Calculated properties

* LaBS3 [P21/m, monoclinic], (1 0 0) surface plane, 15.1 Å film: GGA-PBEsol VBM depth below vacuum 5.47 eV
* AlYCO [R-3m, rhombohedral], (11-20) surface plane, 5.2 Å film: r2SCAN+D3(BJ)-ATM VBM depth below vacuum 3.34 eV
* Sr2SbBr [I41/amd, tetragonal], (1 0 1) surface plane, 11.6 Å film: HSE VBM depth below vacuum 3.33 eV
* CuAgGeSe3 [Cc, monoclinic], (0 1 0) surface plane, 6.0 Å film: HISS VBM depth below vacuum 6.01 eV